- MgIn2SnN4 (space group Pmn2_1, No. 31): r²SCAN+rVV10 cell volume per atom 14.6 Å³ per atom
- Cs2Ba4CuZn4Ge5Si24 (space group I-4, No. 82): r2SCAN meta-GGA cell volume per atom 21.7 Å³ per atom
- LiNiAl2 (space group P63/mmc), (21-30) surface, no spin: r2SCAN meta-GGA work function φ 3.74 eV
- GdLu7Mo11O44(SO4) (space group P1, No. 1): r2SCAN meta-GGA (remark: the magnetic order is undecided) magnetization M 0.10 μB per atom
- ScHfVSiO8 (space group I-4m2, No. 119): r2SCAN meta-GGA theoretical direct gap Eg^dir 2.80 eV
- (0001)-oriented W4Mo5Se6S36 surface (space group P3, No. 143), against: water: band alignment (HSE06, as a correction to r²SCAN+rVV10) (remark: about 0.4 eV less on a face of like energy) HSE06 driving force for photocatalytic H₂ evolution at pH 7 0.56 eV
- (10-10)-oriented Ga2GeS2 surface (space group P-3m1, No. 164): r²SCAN+D4 surface energy 0.83 J/m2
- calcium-intercalated graphite (CaC6): r²SCAN+rVV10 magnetization M 0.00 μB per atom
- GdHO (space group Pnma): r2SCAN meta-GGA ρ_calc 7.33 g/cm3, formation energy with respect to competing phases -38 meV atom⁻¹, cohesion energy 5.47 eV per atom
- Pt8Al (space group I4/mmm): the RPA on the rivals' mixture (on r²SCAN's orbitals) ΔE_RPA relative to the competing phase mixture -33 meV atom⁻¹
- Na3SbO (space group P-1): r²SCAN+rVV10 ρ_calc 3.22 g/cm3, cohesion energy 2.86 eV per atom
- Ti6O (space group P-31c, No. 163): r2SCAN meta-GGA magnetization M 0.00 μB per atom